Relaxed structures from a DFT study of a W vacancy near the interface of amorphous HfO2 on monolayer WSe2

They can include metastable forms and reference structures, such as a clean host or a free molecule. Learned potentials proposed many of the starting structures, and made any amorphous part.

A periodic cell (H16Hf100O208Se64W31, charge +1, net moment 1 μB), relaxed in HSE06+D3(BJ):
419
Lattice="13.1978 11.4296 0 -13.1978 11.4296 0 0 0 20.1295" pbc="T T T"
Se 3.812 8.927 1.324
Se 2.076 6.133 1.447
Se -2.808 3.401 1.547
Se 0.448 3.357 1.541
Se -1.181 6.24 1.512
Se 5.438 6.154 1.482
Se -4.495 6.309 1.533
Se 0.445 9.137 1.452
Se -2.842 9.156 1.527
Se -4.505 11.984 1.539
Se -1.289 12.041 1.505
Se 1.981 12.005 1.539
Se -6.138 14.804 1.528
Se -2.843 14.859 1.539
Se 0.418 14.877 1.534
Se -4.477 17.74 1.54
Se 3.73 3.346 1.553
Se -9.48 9.158 1.633
Se -6.149 9.162 1.571
Se 7.133 9.233 1.564
Se 10.388 9.154 1.587
Se -11.105 11.946 1.611
Se -7.822 11.996 1.607
Se 8.748 12.01 1.585
Se 12.032 11.979 1.595
Se 7.076 14.857 1.573
Se -1.187 17.724 1.574
Se 2.097 17.714 1.608
Se 5.351 17.694 1.587
Se 0.463 20.559 1.607
Se 3.751 14.762 1.669
Se 5.329 11.992 1.818
W 2.101 8.04 3.029
W 3.734 5.286 3.145
W 5.468 8.087 3.054
W -1.176 8.169 3.135
W 0.374 11.08 3.098
W 2.089 2.437 3.228
W -1.183 2.461 3.229
W -6.127 5.348 3.194
W -2.822 5.33 3.169
W 0.45 5.291 3.163
W -7.801 8.198 3.216
W -4.476 8.21 3.187
W 8.718 8.203 3.212
W -2.856 11.047 3.197
W -6.135 11.057 3.222
W 10.386 11.051 3.249
W -7.79 13.908 3.219
W -4.488 13.887 3.187
W -1.221 13.914 3.199
W 8.749 13.92 3.222
W -6.122 16.718 3.161
W 3.72 16.731 3.249
W -2.847 16.758 3.195
W 0.426 16.764 3.228
W -1.193 19.613 3.247
W -9.453 11.042 3.283
W 7.146 11.104 3.295
W 1.967 13.908 3.261
W 5.505 13.94 3.309
W 2.097 19.61 3.275
W 0.459 22.456 3.277
Se 3.74 9.353 4.277
Se 0.537 9.143 4.722
Se 3.732 3.43 4.846
Se -4.46 6.302 4.822
Se -1.172 6.291 4.82
Se 2.1 6.275 4.784
Se 5.393 6.268 4.758
Se -2.795 9.126 4.832
Se 7.011 9.134 4.831
Se -1.193 11.995 4.845
Se 2.093 12.029 4.751
Se -6.111 14.852 4.837
Se -4.506 17.7 4.832
Se 5.403 17.709 4.83
Se 0.456 3.437 4.868
Se -2.813 3.465 4.865
Se -9.427 9.124 4.919
Se -6.125 9.14 4.858
Se 10.35 9.135 4.899
Se -11.099 11.997 4.93
Se -7.765 12.026 4.902
Se -4.479 12.001 4.867
Se 8.796 12.041 4.92
Se 12.018 12.009 4.914
Se 3.714 14.801 4.885
Se -2.867 14.858 4.852
Se 0.365 14.892 4.898
Se 7.16 14.931 4.889
Se -1.226 17.703 4.888
Se 2.067 17.686 4.89
Se 0.445 20.552 4.929
Se 5.585 12.112 5.084
H 5.877 6.605 7.027
H -7.38 6.639 7.052
H 2.867 17.207 7.068
H 2.749 5.461 7.306
H -4.749 7.036 7.313
O -7.77 14.863 7.285
O 5.445 14.908 7.252
H -4.679 18.46 7.337
H 0.35 11.647 7.495
H 0.374 0.367 7.558
O 3.522 5.96 7.588
O 0.085 10.739 7.684
O 3.497 17.503 7.732
O 0.13 22.306 7.734
O 0.948 2.097 7.791
O -2.201 2.479 7.832
O 0.925 13.531 7.769
O -7.082 6.318 7.911
O 6.098 6.301 7.914
O 3.22 9.311 7.86
O -2.24 13.954 7.867
O -4.829 7.727 7.98
O 8.403 7.718 8.001
Hf 5.988 13.144 7.968
Hf -7.251 13.163 8.118
O -10.39 9.42 8.207
O 4.049 12.428 8.228
O -9.195 12.407 8.308
O -0.11 5.045 8.351
O 7.997 12.762 8.424
O 1.085 7.687 8.48
O -5.244 12.79 8.466
O -0.107 16.476 8.55
Hf -0.512 3.186 8.614
Hf -0.519 14.594 8.644
O 1.024 19.131 8.566
Hf 4.947 4.702 8.744
Hf 4.998 16.124 8.744
Hf 3.093 7.598 8.846
O -1.3 8.581 8.855
O 6.036 11.175 8.912
O -1.279 20.093 8.934
O -2.551 6.342 8.973
O -7.188 11.162 8.97
Hf 2.401 13.295 9.034
Hf -10.816 13.339 9.117
O -2.533 17.845 9.054
Hf 2.984 18.984 9.096
Hf 0.637 21.105 9.142
O 3.134 3.813 9.194
Hf 0.53 9.597 9.176
Hf 4.112 10.464 9.182
Hf -3.217 8.201 9.295
O -8.201 8.561 9.325
Hf -9.142 10.506 9.316
Hf 9.893 13.423 9.323
O 3.211 15.172 9.26
Hf -3.204 19.713 9.33
O 5.117 8.538 9.359
Hf -3.302 13.475 9.392
Hf -0.436 6.651 9.477
Hf -6.398 7.51 9.476
Hf 6.835 7.47 9.493
O 2.096 11.301 9.607
O -4.465 15.197 9.642
O 8.78 15.158 9.596
Hf -0.484 18.151 9.575
O 9.854 11.179 9.713
O -7.416 14.328 9.726
O 5.85 14.323 9.654
O -5.09 9.204 9.844
O -3.342 11.274 9.778
O -11.116 11.427 9.85
O 8.096 9.191 9.866
Hf -5.398 11.243 9.891
Hf 7.796 11.22 9.867
O 3.973 6.118 10.194
O 0.845 14.348 10.249
O -6.8 16.896 10.226
O 6.476 16.909 10.195
O 4.074 17.535 10.196
O -1.541 1.353 10.35
O 0.8 2.925 10.254
O -1.854 3.688 10.32
O 2.368 8.945 10.344
O -1.46 12.803 10.307
O -1.925 15.095 10.363
Hf -3.265 5.175 10.557
O 1.415 6.123 10.645
Hf -3.301 16.631 10.609
O 1.618 17.712 10.624
O 2.246 20.493 10.631
O -4.391 7.035 10.72
O -4.426 18.465 10.741
O -0.095 10.688 10.896
O -0.047 8.149 11.042
Hf 7.281 14.76 11.001
Hf 2.286 15.867 10.986
O -0.167 22.043 10.96
Hf 2.293 4.357 11.066
O -4.885 12.912 11.103
O 8.372 12.869 11.074
O 3.036 13.172 11.102
Hf -5.959 14.797 11.057
O -2.708 9.006 11.174
O -10.043 13.58 11.168
O -0.092 19.48 11.208
O -1.612 6.148 11.305
O 4.272 10.722 11.321
O -2.732 20.407 11.251
O -8.933 10.787 11.387
Hf -2.023 11.118 11.379
Hf 11.124 11.105 11.369
O -1.652 17.526 11.413
O 6.387 7.834 11.605
O -6.823 7.857 11.564
O -6.135 10.508 11.7
O 7.067 10.492 11.695
Hf 1.786 11.236 11.686
Hf -0.6 2.643 11.841
Hf -0.592 14.099 11.819
Hf 5.135 6.117 11.898
Hf 1.753 7.747 11.931
Hf -11.529 11.038 11.876
Hf 5.219 17.513 11.877
O -4.367 4.363 12.081
Hf 8.405 8.733 12.093
Hf -4.736 8.769 12.065
O -4.418 15.83 12.125
Hf 1.712 19.215 12.147
O 6.297 13.343 12.28
O -6.94 13.373 12.345
O 3.745 16.097 12.329
O 3.811 7.859 12.408
Hf 4.419 12.667 12.408
O 0.841 15.671 12.391
O 0.826 4.165 12.462
O 3.616 4.847 12.497
Hf -8.84 12.754 12.473
O 6.307 15.875 12.535
O 3.802 19.256 12.49
Hf -1.467 7.694 12.564
Hf -7.918 9.386 12.614
Hf 5.247 9.354 12.59
O -6.968 15.898 12.595
O 0.735 1.267 12.7
O 0.759 12.717 12.686
Hf -1.509 19.092 12.67
O 11.266 12.62 12.831
O -1.941 12.683 12.767
O 1.463 9.595 12.931
O -3.837 10.687 12.881
O 9.358 10.671 12.899
Hf -5.582 11.977 13.13
Hf 7.633 11.961 13.107
O 1.341 20.95 13.201
O -1.485 3.703 13.36
O 0.475 7.038 13.385
O 2.966 11.634 13.351
O -10.28 11.652 13.404
O -1.455 15.154 13.351
O -3.403 8.108 13.491
O -1.26 9.628 13.466
O -3.47 19.527 13.547
O -7.615 11.309 13.626
O 5.586 11.29 13.602
O 0.432 18.473 13.563
O -6.042 8.933 13.69
O 7.083 8.924 13.731
O -1.277 20.949 13.733
O -4.669 13.719 13.796
O 8.563 13.683 13.789
O 3.747 13.938 13.932
Hf 7.888 15.689 13.901
O -9.529 13.993 14.003
Hf -5.376 15.693 13.951
O 5.271 17.774 14.031
Hf -0.053 5.068 14.146
O -5.17 6.257 14.109
O -1.756 6.254 14.095
O 5.198 6.408 14.076
Hf -0.018 16.483 14.129
O -5.209 17.688 14.125
O -1.785 17.647 14.171
Hf -2.68 2.361 14.296
Hf -2.699 13.841 14.262
Hf 1.943 13.065 14.431
Hf 4.353 15.818 14.379
Hf 1.861 1.615 14.492
Hf 4.321 4.451 14.51
O -8.385 9.023 14.634
O 2.768 17.034 14.585
O 4.712 9.031 14.684
Hf 0.469 9.693 14.692
Hf -2.899 10.041 14.748
Hf 10.228 9.992 14.759
O 0.691 14.588 14.845
O 0.645 3.185 14.887
O 2.799 5.672 14.99
O -3.58 4.258 15.126
Hf 6.618 7.511 15.138
Hf -6.535 7.563 15.098
O -5.551 11.394 15.122
O 7.657 11.364 15.094
O 6.292 15.358 15.074
Hf 0.341 20.893 15.118
Hf -3.416 6.526 15.163
O -6.924 15.467 15.194
O -3.618 15.696 15.176
Hf -3.457 17.93 15.206
Hf 3.525 18.742 15.236
O -3.028 12.093 15.285
O 1.387 11.319 15.403
O 10.113 12.04 15.435
Hf 3.498 7.431 15.46
Hf 5.647 10.733 15.545
O -12.023 11.3 15.479
Hf -7.587 10.779 15.576
O 1.672 8.448 15.682
O -1.135 10.422 15.8
O 2.052 20.03 15.761
O -3.029 8.384 15.938
O -3.05 19.793 15.968
O -1.713 2.565 16.127
O 11.841 10.323 16.108
O -1.698 14.018 16.091
O -0.17 5.224 16.206
O -0.061 16.623 16.155
O -7.988 7.088 16.391
O 2.235 2.12 16.514
O 4.253 3.869 16.55
O -5.223 6.88 16.462
O 5.215 6.963 16.505
O 2.323 13.534 16.466
O 4.258 15.424 16.506
O -5.238 18.254 16.478
O 6.707 9.328 16.551
O -6.566 9.371 16.604
O 6.063 12.601 16.605
O -7.13 12.586 16.687
O -9.207 11.126 16.825
O -0.301 19.481 16.828
Hf 0.221 3.268 16.934
O 4.063 11.055 16.859
Hf -4.889 12.2 16.941
Hf 8.312 12.235 16.892
O -5.081 14.28 16.932
O 8.14 14.301 16.855
Hf 0.234 14.644 16.891
O -3.001 5.804 17.075
O -0.675 7.959 17.134
O -3.508 10.59 17.105
Hf -1.791 11.964 17.084
Hf 6.217 14.873 17.051
O -2.995 17.262 17.147
O 2.97 18.049 17.063
Hf 11.409 12.032 17.218
Hf -6.988 14.913 17.18
Hf -3.135 3.714 17.264
Hf -3.1 15.123 17.284
O 9.354 10.486 17.387
Hf -11.248 11.624 17.433
Hf 1.987 11.64 17.41
O 3.127 7.419 17.476
O 0.105 12.602 17.547
O 0.061 1.232 17.657
Hf 1.265 8.143 17.769
Hf 1.702 19.456 17.825
Hf -2.302 20.325 17.802
Hf -2.493 8.827 17.876
Hf -0.778 17.526 17.924
O -3.206 13.089 17.968
O 9.939 13.1 18.014
O 6.462 16.593 18.039
Hf 3.213 3.162 18.116
Hf -0.978 6.064 18.094
Hf 3.233 14.587 18.07
O -1.352 4.026 18.231
O -1.284 15.511 18.169
O -6.758 16.642 18.212
Hf 4.732 17.916 18.216
O 1.357 10.015 18.34
O 1.428 15.2 18.344
O 1.372 21.405 18.283
O 1.428 3.863 18.36
Hf -5.031 6.453 18.351
Hf 7.466 9.515 18.389
Hf -8.115 11.98 18.437
Hf 5.157 12.002 18.389
Hf -4.962 17.831 18.355
Hf 4.856 6.723 18.493
O -5.867 11.454 18.541
O 7.273 11.57 18.528
O -4.426 8.425 18.624
Hf -6.211 9.43 18.571
O -1.444 10.48 18.622
O 5.256 14.034 18.634
O 9.045 8.268 18.657
O -7.962 14.04 18.724
O 11.716 10.573 18.758
O -10.083 12.606 18.804
O 3.164 12.596 18.764
O -4.214 4.571 18.924
O 0.728 6.653 18.912
O -6.772 7.481 18.933
O 6.648 7.653 18.898
H -0.505 10.397 18.853
O 0.863 18.031 18.853
O 3.604 19.531 18.918
O 3.655 5.102 19.003
O -4.172 15.955 18.957
O -1.782 18.867 18.953
H -0.541 21.889 18.974
H 2.744 5.432 19.105
O -2.24 7.243 19.071
O 5.477 10.075 19.112
H -9.112 8.933 19.159
O -7.993 10.135 19.184
O 3.63 16.409 19.151
H 4.818 9.378 19.291
H 2.715 16.733 19.253
H -4.682 15.379 19.534
H 8.482 15.423 19.506
O 3.943 8.022 19.909

A periodic cell (H16Hf100O208Se64W31), relaxed in HSE06+D3(BJ):
419
Lattice="13.1978 11.4296 0 -13.1978 11.4296 0 0 0 20.1295" pbc="T T T"
Se 3.808 8.978 1.331
Se 2.07 6.164 1.441
Se -2.817 3.42 1.529
Se 0.443 3.378 1.533
Se 5.425 6.2 1.495
Se -4.518 6.333 1.526
Se -1.203 6.27 1.486
Se -2.855 9.182 1.522
Se 0.441 9.172 1.452
Se 7.151 9.248 1.522
Se -4.532 12.011 1.544
Se -1.316 12.071 1.504
Se 1.92 12.062 1.508
Se -6.16 14.829 1.53
Se -2.869 14.884 1.543
Se 0.384 14.913 1.532
Se 7.072 14.884 1.546
Se -4.492 17.757 1.538
Se 3.722 3.37 1.555
Se -9.497 9.181 1.647
Se -6.174 9.192 1.582
Se 10.385 9.177 1.585
Se -11.114 11.967 1.617
Se -7.839 12.024 1.621
Se 8.729 12.024 1.582
Se 12.026 12 1.586
Se -1.201 17.749 1.577
Se 2.083 17.732 1.616
Se 5.33 17.716 1.587
Se 0.455 20.581 1.612
Se 3.726 14.767 1.668
Se 5.3 12.012 1.808
W 2.108 8.067 3.029
W 5.495 8.169 3.042
W 0.432 5.32 3.142
W 3.711 5.309 3.144
W -2.834 5.351 3.149
W -1.186 8.191 3.123
W 0.344 11.106 3.092
W -1.193 2.484 3.216
W 2.08 2.463 3.228
W -6.144 5.365 3.184
W -7.817 8.216 3.224
W -4.491 8.235 3.18
W 8.703 8.229 3.203
W -6.153 11.082 3.234
W -2.879 11.073 3.194
W 10.381 11.08 3.239
W -7.805 13.936 3.229
W -4.513 13.914 3.192
W -1.248 13.942 3.2
W 1.925 13.93 3.25
W 8.737 13.953 3.203
W -6.14 16.739 3.16
W 3.709 16.744 3.247
W -2.861 16.784 3.196
W 0.406 16.788 3.235
W -1.203 19.635 3.249
W -12.752 11.052 3.278
W -9.467 11.066 3.295
W 7.122 11.062 3.272
W 5.52 13.938 3.277
W 2.085 19.63 3.284
Se 3.718 9.395 4.253
Se 5.379 6.324 4.736
Se 0.523 9.169 4.713
Se 2.046 12.058 4.749
Se -2.826 3.487 4.848
Se 3.715 3.462 4.85
Se -4.473 6.32 4.805
Se -1.188 6.312 4.801
Se 2.076 6.299 4.776
Se -2.806 9.146 4.822
Se 7.017 9.143 4.846
Se -1.219 12.019 4.84
Se -6.129 14.885 4.845
Se -4.523 17.727 4.825
Se 5.392 17.718 4.831
Se 0.44 3.469 4.854
Se -9.441 9.143 4.929
Se -6.136 9.158 4.862
Se 10.337 9.165 4.89
Se -11.116 12.025 4.933
Se -4.494 12.026 4.872
Se 12 12.038 4.908
Se -7.78 12.054 4.915
Se 8.763 12.056 4.888
Se 3.702 14.789 4.855
Se -2.89 14.886 4.855
Se 0.34 14.914 4.902
Se 7.15 14.945 4.876
Se -1.244 17.73 4.893
Se 2.06 17.698 4.893
Se 0.43 20.576 4.933
Se 5.559 12.115 5.054
H 5.896 6.57 7.008
H 2.914 17.227 7.035
H -7.35 6.612 7.052
H 2.773 5.459 7.249
H -4.749 7.05 7.301
O -7.776 14.844 7.285
O 5.437 14.899 7.251
H -4.675 18.468 7.317
H 0.359 11.633 7.48
H 0.379 0.356 7.559
O 3.535 5.946 7.578
O 0.085 10.733 7.69
O 3.508 17.494 7.745
O 0.139 22.296 7.747
O 0.949 2.08 7.797
O -2.206 2.489 7.822
O 3.224 9.306 7.848
O 0.935 13.526 7.77
O -7.061 6.299 7.918
O 6.109 6.281 7.904
Hf 5.988 13.129 7.935
O -2.241 13.958 7.862
O -4.827 7.732 7.977
O 8.411 7.709 7.999
Hf -7.25 13.146 8.113
O -10.386 9.41 8.224
O 4.053 12.42 8.229
O -0.109 5.025 8.35
O -9.19 12.389 8.318
O 7.998 12.744 8.404
O 1.095 7.674 8.468
O -5.242 12.782 8.469
Hf -0.514 3.167 8.617
Hf -0.513 14.578 8.643
O -0.103 16.463 8.57
O 1.032 19.12 8.574
Hf 4.952 4.688 8.737
Hf 5.012 16.109 8.75
Hf 3.105 7.588 8.822
O -1.29 8.567 8.846
O 6.036 11.163 8.902
O -1.27 20.086 8.941
O -2.551 6.329 8.959
O -7.182 11.151 8.982
Hf 2.41 13.29 9.034
Hf -10.812 13.325 9.12
O -2.525 17.839 9.056
Hf 2.992 18.969 9.105
O 3.141 3.796 9.192
Hf 0.543 9.585 9.17
Hf 4.113 10.453 9.178
Hf 0.65 21.094 9.15
Hf -3.208 8.191 9.288
O -8.191 8.548 9.33
O 5.123 8.522 9.345
Hf -9.134 10.492 9.334
Hf 9.881 13.405 9.297
O 3.225 15.163 9.272
Hf -3.198 19.706 9.327
Hf -3.296 13.473 9.386
Hf -0.428 6.638 9.462
Hf -6.387 7.499 9.481
Hf 6.84 7.457 9.482
O 2.104 11.294 9.605
O 5.87 14.311 9.642
O 8.788 15.143 9.594
O -4.462 15.193 9.641
Hf -0.477 18.143 9.581
O 9.854 11.162 9.691
O -7.408 14.318 9.722
O -5.079 9.202 9.848
O -3.335 11.28 9.772
O 8.1 9.178 9.865
Hf -5.393 11.238 9.897
Hf 7.792 11.207 9.856
O -11.109 11.416 9.866
O 3.97 6.104 10.189
O 0.856 14.344 10.249
O -6.799 16.889 10.219
O 6.488 16.899 10.21
O 4.089 17.527 10.205
O -1.535 1.347 10.314
O 0.811 2.915 10.257
O -1.839 3.689 10.334
O 2.386 8.932 10.324
O -1.432 12.8 10.273
O -1.927 15.082 10.367
Hf -3.26 5.164 10.548
O 1.413 6.108 10.636
Hf -3.296 16.625 10.61
O 1.633 17.709 10.631
O 2.257 20.484 10.646
O -4.382 7.031 10.712
O -4.421 18.456 10.739
O -0.082 10.681 10.892
O -0.028 8.147 11.026
Hf 7.284 14.746 11
Hf 2.299 15.864 10.992
O -0.164 22.038 10.967
Hf 2.301 4.35 11.057
O -4.881 12.906 11.107
O 8.376 12.854 11.051
O 3.039 13.161 11.105
Hf -5.956 14.789 11.053
O -2.694 9.01 11.161
O -10.032 13.569 11.171
O -0.08 19.472 11.216
O -2.727 20.398 11.249
O -1.608 6.155 11.284
O 4.272 10.712 11.32
Hf 11.124 11.103 11.343
O -8.919 10.771 11.403
Hf -2.008 11.12 11.358
O -1.645 17.518 11.415
O 6.391 7.824 11.599
O -6.806 7.85 11.572
O -6.124 10.497 11.712
O 7.065 10.476 11.688
Hf 1.795 11.237 11.685
Hf -0.591 2.639 11.836
Hf -0.58 14.096 11.809
Hf 5.138 6.11 11.893
Hf 1.774 7.735 11.912
Hf -11.528 11.028 11.89
Hf 5.232 17.51 11.893
O -4.376 4.379 12.074
Hf 8.402 8.72 12.089
Hf -4.721 8.764 12.061
O -4.413 15.825 12.126
Hf 1.727 19.207 12.161
O 6.303 13.322 12.266
O -6.937 13.365 12.345
O 3.746 16.107 12.343
O 3.825 7.847 12.39
Hf 4.426 12.657 12.41
O 0.85 15.665 12.393
O 0.841 4.158 12.463
O 3.617 4.843 12.495
Hf -1.437 7.689 12.546
Hf -8.835 12.744 12.479
O 6.29 15.852 12.549
O 3.821 19.25 12.505
Hf 5.246 9.343 12.592
Hf -7.897 9.37 12.637
O -6.964 15.892 12.584
O 0.74 1.26 12.714
O -1.95 12.695 12.729
O 0.759 12.708 12.69
Hf -1.503 19.087 12.671
O 11.265 12.613 12.795
O 1.49 9.584 12.92
O -3.829 10.677 12.879
O 9.359 10.656 12.894
Hf 7.634 11.935 13.106
Hf -5.577 11.975 13.134
O 1.348 20.938 13.211
O -1.449 15.155 13.338
O -1.451 3.683 13.372
O 0.505 7.029 13.368
O -10.273 11.643 13.415
O 2.969 11.634 13.354
O -3.378 8.077 13.461
O -1.24 9.628 13.452
O -3.471 19.519 13.544
O -7.604 11.303 13.632
O 5.584 11.276 13.604
O 0.438 18.457 13.563
O -6.013 8.905 13.711
O 7.071 8.91 13.732
O 8.563 13.654 13.748
O -4.671 13.72 13.796
O -1.267 20.927 13.75
O 3.764 13.936 13.932
Hf -5.385 15.694 13.947
Hf 7.889 15.658 13.903
O -9.525 13.988 14.008
O -1.712 6.237 14.07
O 5.192 6.395 14.081
Hf -0.021 16.477 14.125
O -5.222 17.687 14.124
O 5.308 17.781 14.059
Hf -0.007 5.061 14.158
O -5.169 6.226 14.182
Hf -2.699 13.851 14.243
O -1.788 17.642 14.171
Hf -2.677 2.344 14.276
Hf 1.958 13.071 14.436
Hf 4.389 15.812 14.387
Hf 4.306 4.456 14.513
Hf -11.329 13.036 14.504
O 2.811 17.031 14.607
O -8.362 9.026 14.657
O 4.686 9.019 14.689
Hf 0.49 9.711 14.679
Hf -2.877 10.047 14.727
Hf 10.231 9.98 14.757
O 0.695 14.585 14.843
O 0.672 3.191 14.898
O 2.774 5.681 14.979
O -3.592 4.176 15.067
Hf -3.37 6.515 15.127
Hf 6.595 7.507 15.148
O 7.66 11.348 15.089
O -5.549 11.409 15.128
O 6.314 15.344 15.099
Hf 0.352 20.869 15.137
Hf -6.468 7.563 15.166
O -2.978 12.092 15.232
O -6.936 15.468 15.187
O -3.62 15.696 15.165
Hf -3.466 17.927 15.201
Hf 3.577 18.731 15.258
O 1.407 11.322 15.405
O 10.125 12.027 15.417
Hf 3.457 7.435 15.493
O -12.019 11.289 15.493
Hf 5.639 10.726 15.553
Hf -7.589 10.789 15.587
O 1.604 8.43 15.717
O -1.112 10.411 15.795
O 2.078 20.005 15.757
O -3.006 8.385 15.91
O -3.045 19.78 15.967
O -1.684 2.544 16.105
O 11.843 10.305 16.115
O -1.697 14.03 16.078
O -0.05 16.623 16.147
O -0.101 5.239 16.242
O -7.929 7.085 16.428
O 2.241 2.121 16.524
O 5.18 6.984 16.523
O 2.336 13.535 16.467
O 4.286 15.426 16.519
O -5.25 18.245 16.477
O 4.243 3.89 16.553
O -5.099 6.934 16.561
O 6.699 9.323 16.555
O -6.572 9.393 16.636
O 6.069 12.566 16.613
O -7.138 12.612 16.681
O -2.776 5.659 16.844
O -9.206 11.142 16.829
O -0.275 19.472 16.813
Hf 0.236 3.269 16.949
O 4.052 11.043 16.867
Hf -4.908 12.214 16.949
Hf 8.308 12.215 16.894
O -5.086 14.292 16.928
O 8.144 14.282 16.871
Hf 0.245 14.646 16.891
O -3.506 10.599 17.027
Hf -1.782 11.978 17.047
Hf 6.245 14.919 17.098
O -2.994 17.259 17.137
O 3.029 18.048 17.085
Hf -3.125 3.675 17.222
Hf 11.428 12.025 17.203
Hf -6.994 14.929 17.175
O -0.759 7.982 17.272
Hf -3.097 15.131 17.274
O 9.343 10.464 17.367
Hf -11.249 11.624 17.448
Hf 2 11.634 17.418
O 3.071 7.391 17.5
O 0.107 12.606 17.528
O 0.073 1.225 17.67
Hf 1.212 8.128 17.82
Hf 1.738 19.441 17.824
Hf -2.313 20.323 17.802
Hf -2.576 8.877 17.852
O -3.21 13.08 17.941
Hf -0.766 17.531 17.912
O 9.951 13.069 17.994
Hf 3.213 3.176 18.127
Hf -1.051 6.02 18.072
Hf 3.249 14.59 18.074
O 6.505 16.612 18.084
O -1.34 3.984 18.238
O -1.278 15.513 18.159
O -6.768 16.65 18.212
O 1.344 10.014 18.343
O 1.442 15.207 18.336
Hf 4.795 17.909 18.258
O 1.402 21.388 18.28
O 1.43 3.86 18.384
Hf 7.465 9.51 18.401
Hf -8.127 12.017 18.442
Hf 5.167 12 18.4
Hf -4.975 17.827 18.36
Hf -4.885 6.589 18.478
Hf 4.835 6.739 18.521
O -5.89 11.491 18.546
O 7.286 11.565 18.542
Hf -6.284 9.47 18.621
O -1.486 10.499 18.61
O 5.274 14.033 18.639
O 9.045 8.258 18.656
O -4.45 8.648 18.73
O -7.965 14.064 18.726
O -2.671 7.051 18.846
H -0.55 10.41 18.849
O 11.699 10.573 18.758
O -10.089 12.623 18.814
O 3.175 12.599 18.762
O 0.877 18.022 18.84
O -4.149 4.617 18.859
O 6.643 7.651 18.896
O -4.173 15.954 18.948
O -1.77 18.868 18.94
O 3.63 19.524 18.937
O 3.657 5.104 19.023
O 0.628 6.652 18.959
O -6.717 7.503 18.988
H -0.573 21.891 19.021
O 5.477 10.071 19.103
H 2.747 5.422 19.157
H -9.137 8.938 19.21
O -8.045 10.195 19.233
O 3.656 16.409 19.155
H 4.816 9.377 19.297
H 2.746 16.741 19.261
H 8.51 15.481 19.421
H -4.666 15.378 19.541
O 3.943 8.057 19.902
